Computed values

compound  space group  functional  average bond length from Sr to its 6 closest atoms [Å]  average bond length from Mg to its 6 closest atoms [Å]
Sr₄MgAsP₇  Cm, monoclinic  DFT (r2SCAN)  3.109  2.918